formula; symmetry; functional; remark; highest-frequency Γ mode without LO–TO splitting [1/cm]
ZrPd2Cu; Pmmn; EAM (force field); without LO-TO splitting; 220